Calculated properties

amorphous InGaZnO4, In atom (neighbours O at 2.06, 2.10, 2.13, 2.18 and 2.21 Å; nearest metal Zn at 3.09 Å; 2.35 Å from the defect) at an O vacancy (charge +1; the missing O was bonded to 2 In, 1 Ga and 1 Zn; nearest metals Zn at 2.2 Å, In at 2.3 Å, In at 2.3 Å, Ga at 2.5 Å and Zn at 3.3 Å); r2SCAN meta-GGA (remark: a learned potential made the glass; the structure isn't a minimum in HSE06; it may ionize in a larger cell; this form is never the stable one in HSE06); net s spin on the atom (in its PAW sphere): 0.004 electrons; net p spin on the atom (in its PAW sphere): -0.001 electrons; net d spin on the atom (in its PAW sphere): 0.000 electrons
amorphous oxide of Ga and Zn in the atomic ratio 1:5, O atom (neighbours Ga at 1.85 Å (which has 3 O), Zn at 1.97 Å (4 O), Zn at 2.03 Å (4 O), Zn at 2.04 Å (4 O); 2.83 Å from the defect) at an O vacancy (charge +1; the missing O was bonded to 1 Ga and 2 Zn; nearest metals Ga at 1.7 Å, Zn at 1.9 Å, Zn at 2.0 Å, Ga at 3.1 Å and Zn at 3.2 Å); LAK on r2SCAN geometries (remark: a learned potential made the glass; this form is never the stable one in HSE06); net s spin on the atom (in its PAW sphere): 0.005 electrons; net p spin on the atom (in its PAW sphere): 0.051 electrons
amorphous oxide of Ga and Zn in the atomic ratio 5:1, Ga atom (neighbours O at 1.82, 1.84, 1.86 and 1.89 Å; nearest metal Ga at 2.84 Å; 2.54 Å from the defect) at interstitial H (charge 0; as H on metal; nearest metals Ga at 2.0 Å, Ga at 2.1 Å, Ga at 2.3 Å, Ga at 2.5 Å and Ga at 3.0 Å); HSE06 on r2SCAN geometries (remark: a learned potential made the glass; this form is never the stable one in HSE06); net s spin on the atom (in its PAW sphere): -0.002 electrons; net p spin on the atom (in its PAW sphere): -0.004 electrons; net d spin on the atom (in its PAW sphere): -0.001 electrons
amorphous In-Ga-Zn-O (In:Ga:Zn = 1:3:6), In atom (neighbours O at 2.06, 2.08, 2.08, 2.18 and 2.22 Å; nearest metal Zn at 2.94 Å; 6.5 Å from the defect) at an O vacancy holding one H (charge 0; as H on metal; the missing O was bonded to 1 In and 2 Zn; nearest metals Zn at 1.8 Å, In at 2.2 Å, Zn at 2.5 Å, Zn at 2.8 Å and Zn at 3.0 Å); r2SCAN meta-GGA (remark: a learned potential made the glass; it may ionize in a larger cell; this form is never the stable one in HSE06); net s spin on the atom (in its PAW sphere): 0.004 electrons; net p spin on the atom (in its PAW sphere): 0.000 electrons; net d spin on the atom (in its PAW sphere): 0.000 electrons